Computed values

Calculations on rutile tin(IV) oxide(001) surface in P4₂/mnm, no. 136 (4.8 Å thick layer) with DFT-PBEsol yield a mean nearest-neighbor separation of 1.973 Å, a slab thickness d between the centres of the outermost atoms of 3.405 Å and a shortest interatomic distance d_min of 1.959 Å.

Calculations on Al₃AsSb₂(112̄0) surface in P3m1, no. 156 (4.2 Å thick layer) with DFT-PBEsol yield a mean nearest-neighbor separation of 2.517 Å, a slab thickness d between the centres of the outermost atoms of 2.875 Å and a shortest interatomic distance d_min of 2.405 Å.

Calculations on the (0001) surface of delta-Pd2Al3 in P-3m1 (15.7 Å film) with DFT-PBE yield a mean nearest-neighbor separation of 2.560 Å, a slab thickness d between the centres of the outermost atoms of 13.94 Å and a shortest interatomic distance d_min of 2.507 Å.

With DFT (LDA), we obtain for NbMo(110) surface in I4₁/amd, no. 141 (6.7 Å thick layer) a mean nearest-neighbor separation of 2.661 Å, a slab thickness d between the centres of the outermost atoms of 4.488 Å and a shortest interatomic distance d_min of 2.635 Å.

Calculations on MgZnTe₂(112̄0) surface in P3m1, no. 156 (11.0 Å thick layer) with DFT-PBEsol yield a mean nearest-neighbor separation of 2.644 Å, a slab thickness d between the centres of the outermost atoms of 9.435 Å and a shortest interatomic distance d_min of 2.563 Å.

Calculations on CoWP(001) surface in Pnma, no. 62 (6.7 Å thick layer) with DFT-PBEsol yield a mean nearest-neighbor separation of 2.235 Å, a slab thickness d between the centres of the outermost atoms of 5.444 Å and a shortest interatomic distance d_min of 2.139 Å.

Calculations on the (100) surface of TiTaSi4 in Pmma (3.6 Å film) with DFT (LDA) yield a mean nearest-neighbor separation of 2.442 Å, a slab thickness d between the centres of the outermost atoms of 2.236 Å and a shortest interatomic distance d_min of 2.343 Å.

With DFT-PBEsol, we obtain for D03 Fe₃Ni(110) surface (6.0 Å thick layer) a mean nearest-neighbor separation of 2.399 Å, a slab thickness d between the centres of the outermost atoms of 3.955 Å and a shortest interatomic distance d_min of 2.376 Å.

Calculations on Cd₅STe₄(112̄0) surface in R3m, no. 160 (9.2 Å thick layer) with DFT-PBE yield a mean nearest-neighbor separation of 2.726 Å, a slab thickness d between the centres of the outermost atoms of 7.592 Å and a shortest interatomic distance d_min of 2.500 Å.

With DFT-PBE, we obtain for PbCdTe₂(101̄0) surface in R3̄m, no. 166 (6.5 Å thick layer) a mean nearest-neighbor separation of 2.906 Å, a slab thickness d between the centres of the outermost atoms of 5.367 Å and a shortest interatomic distance d_min of 2.753 Å.

With PBE+D3(BJ), we obtain for a sheet of HfTiSe2Te2 in P2/m (1 layer) a mean nearest-neighbor separation of 2.661 Å, a thickness t measured between outermost atomic centres of 3.674 Å, a unit-cell edge length a of 3.632 Å and a b lattice parameter of 6.465 Å.

With DFT (LDA), we obtain for cubic tripotassium antimonide(110) surface in Fm3̄m, no. 225 (14.5 Å thick layer) a mean nearest-neighbor separation of 3.431 Å, a slab thickness d between the centres of the outermost atoms of 12.46 Å and a shortest interatomic distance d_min of 3.286 Å.

Calculations on Na₃Cl₂Br(112̄0) surface in P6̄m2, no. 187 (8.0 Å thick layer) with DFT-PBE yield a mean nearest-neighbor separation of 2.728 Å, a slab thickness d between the centres of the outermost atoms of 6.637 Å and a shortest interatomic distance d_min of 2.667 Å.

Calculations on the (110) surface of AuAlGa in F-43m (8.5 Å film) with DFT-PBEsol yield a mean nearest-neighbor separation of 2.605 Å, a slab thickness d between the centres of the outermost atoms of 6.843 Å and a shortest interatomic distance d_min of 2.565 Å.

With DFT-PBE, we obtain for the (101̄0) surface of HfN (hafnium(III) nitride) in P6₃/mmc, no. 194 (10.9 Å thick layer) a mean nearest-neighbor separation of 2.231 Å, a slab thickness d between the centres of the outermost atoms of 9.588 Å and a shortest interatomic distance d_min of 2.185 Å.

Calculations on a (001) film of MnP (about 9 Å thick, with As for the outermost P) with DFT-PBEsol yield a mean nearest-neighbor separation of 2.271 Å, a thickness t measured between outermost atomic centres of 8.660 Å and a distance from a substituted site to the nearest host atom in the film of 2.420 Å.

With DFT-PBEsol, we obtain for NbMoAs₂(112̄0) surface in P6̄m2, no. 187 (4.8 Å thick layer) a mean nearest-neighbor separation of 2.466 Å, a slab thickness d between the centres of the outermost atoms of 3.716 Å and a shortest interatomic distance d_min of 2.274 Å.

Calculations on BaLu₂Zr(112̄0) surface in P6̄m2, no. 187 (6.9 Å thick layer) with DFT-PBEsol yield a mean nearest-neighbor separation of 3.199 Å, a slab thickness d between the centres of the outermost atoms of 7.274 Å and a shortest interatomic distance d_min of 2.868 Å.

Calculations on Ni₃Al₄(001) surface in C2/m, no. 12 (4.5 Å thick layer) with DFT-PBEsol yield a mean nearest-neighbor separation of 2.377 Å, a slab thickness d between the centres of the outermost atoms of 2.847 Å and a shortest interatomic distance d_min of 2.370 Å.

Calculations on Zn₄S₃Se(010) surface in Cm, no. 8 (3.8 Å thick layer) with DFT-PBEsol yield a mean nearest-neighbor separation of 2.255 Å, a slab thickness d between the centres of the outermost atoms of 2.670 Å and a shortest interatomic distance d_min of 2.237 Å.

With DFT-PBE, we obtain for the (010) surface of lautite (CuAsS) in Pnma (3.8 Å film) a mean nearest-neighbor separation of 2.236 Å, a slab thickness d between the centres of the outermost atoms of 2.191 Å and a shortest interatomic distance d_min of 2.216 Å.

Calculations on SrCa₂F₆(100) surface in I4/mmm, no. 139 (3.9 Å thick layer) with DFT-PBEsol yield a mean nearest-neighbor separation of 2.256 Å, a slab thickness d between the centres of the outermost atoms of 2.096 Å and a shortest interatomic distance d_min of 2.200 Å.

With DFT (LDA), we obtain for Ti₂Ag(001) surface in I4/mmm, no. 139 (11.8 Å thick layer) a mean nearest-neighbor separation of 2.788 Å, a slab thickness d between the centres of the outermost atoms of 9.820 Å and a shortest interatomic distance d_min of 2.741 Å.

Calculations on the (010) surface of In3Ga2P4As in Imm2 (8.1 Å film) with DFT-PBEsol yield a mean nearest-neighbor separation of 2.437 Å, a slab thickness d between the centres of the outermost atoms of 6.735 Å and a shortest interatomic distance d_min of 2.332 Å.

Calculations on the (100) surface of Cd2SSe in Pmn21 (8.4 Å film) with DFT (r2SCAN) yield a mean nearest-neighbor separation of 2.525 Å, a slab thickness d between the centres of the outermost atoms of 6.946 Å and a shortest interatomic distance d_min of 2.477 Å.

With DFT-PBE, we obtain for a (001)-oriented slab of Ta₂VC₃ (approximately 14 Å thick, {110} in cubic notation, with molybdenum replacing the outermost tantalum) a mean nearest-neighbor separation of 2.124 Å, a thickness t measured between outermost atomic centres of 12.35 Å and a distance from a substituted site to the nearest host atom in the film of 2.018 Å.

With DFT-PBEsol, we obtain for tetragonal BaNi₂As₂(100) surface in I4/mmm, no. 139 (8.2 Å thick layer) a mean nearest-neighbor separation of 2.492 Å, a slab thickness d between the centres of the outermost atoms of 6.397 Å and a shortest interatomic distance d_min of 2.263 Å.

With DFT-PBEsol, we obtain for InGa₅As₆(101̄0) surface in P31m, no. 157 (12.1 Å thick layer) a mean nearest-neighbor separation of 2.446 Å, a slab thickness d between the centres of the outermost atoms of 10.90 Å and a shortest interatomic distance d_min of 2.396 Å.

Calculations on FeNiB₂(010) surface in Pmn2₁, no. 31 (5.1 Å thick layer) with DFT-PBEsol (remark: doubtful) yield a mean nearest-neighbor separation of 1.916 Å, a slab thickness d between the centres of the outermost atoms of 3.952 Å and a shortest interatomic distance d_min of 1.811 Å.

Calculations on the (10-10) surface of wurtzite CdSe in P63mc (14.9 Å film) with DFT-PBEsol yield a mean nearest-neighbor separation of 2.593 Å, a slab thickness d between the centres of the outermost atoms of 12.89 Å and a shortest interatomic distance d_min of 2.516 Å.

With rev-vdW-DF2, we obtain for a 2D sheet of Sn₂SSe in P2₁/m, no. 11 (1 monolayer) a mean nearest-neighbor separation of 2.685 Å, a thickness t measured between outermost atomic centres of 8.478 Å, a unit-cell edge length a of 4.144 Å and a b lattice parameter of 4.371 Å.

With DFT (r2SCAN), we obtain for the (101) surface of Zr2Ir in I4/mcm (10.6 Å film) a mean nearest-neighbor separation of 2.691 Å, a slab thickness d between the centres of the outermost atoms of 9.138 Å and a shortest interatomic distance d_min of 2.637 Å.